DFT results

formula  symmetry  theory  remark  result
trigonal ScRu$_{3}$Sn$_{2}$  P$\bar{3}$m1, trigonal  MACE-MPA-0 (machine-learned potential)  -  c$_{44}$ 87.82 GPa; VRH Poisson's ratio 0.293; polycrystalline longitudinal sound velocity 5.524 km/s; S-wave velocity of the polycrystalline material 2.988 km/s; θ$_{D}$ from the mean sound velocity 389.4 K
Y3ZnGa2  P-3m1  PET-MAD-S 1.6 (machine-learned potential)  -  c$_{44}$ 25.27 GPa; VRH Poisson's ratio 0.291; polycrystalline longitudinal sound velocity 4.203 km/s; S-wave velocity of the polycrystalline material 2.282 km/s; θ$_{D}$ from the mean sound velocity 267.8 K
tetragonal Mg$_{2}$PdSn$_{2}$  I4$_{1}$/amd, tetragonal  PET-OMAD-S (machine-learned potential)  -  c$_{44}$ 23.62 GPa; VRH Poisson's ratio 0.353; polycrystalline longitudinal sound velocity 3.831 km/s; S-wave velocity of the polycrystalline material 1.827 km/s; θ$_{D}$ from the mean sound velocity 220.7 K
tetragonal MgBePb$_{2}$P$_{4}$  I$\bar{4}$, tetragonal  DFT (r2SCAN)  -  c$_{44}$ 44.14 GPa; VRH Poisson's ratio 0.270; polycrystalline longitudinal sound velocity 4.599 km/s; S-wave velocity of the polycrystalline material 2.582 km/s; θ$_{D}$ from the mean sound velocity 298.6 K
rhombohedral Fe$_{8}$Al$_{3}$  R$\bar{3}$m, rhombohedral  SevenNet-l3i5 (machine-learned potential)  -  c$_{44}$ 49.01 GPa; VRH Poisson's ratio 0.345; polycrystalline longitudinal sound velocity 5.690 km/s; S-wave velocity of the polycrystalline material 2.764 km/s; θ$_{D}$ from the mean sound velocity 403.7 K
hexagonal Ir$_{5}$Co  P$\bar{6}$2m, hexagonal  MACE-MPA-0 (machine-learned potential)  not the ground state  c$_{44}$ 126.7 GPa; VRH Poisson's ratio 0.302; polycrystalline longitudinal sound velocity 5.229 km/s; S-wave velocity of the polycrystalline material 2.786 km/s; θ$_{D}$ from the mean sound velocity 385.1 K
NaSrGaF6  P312  SevenNet-0 (machine-learned potential)  -  c$_{44}$ 33.71 GPa; VRH Poisson's ratio 0.305
rhombohedral FeCo$_{2}$Ni$_{2}$  R3m, rhombohedral  MACE-MPA-0 (machine-learned potential)  -  c$_{44}$ 73.99 GPa; VRH Poisson's ratio 0.300; polycrystalline longitudinal sound velocity 5.861 km/s; S-wave velocity of the polycrystalline material 3.135 km/s; θ$_{D}$ from the mean sound velocity 466.3 K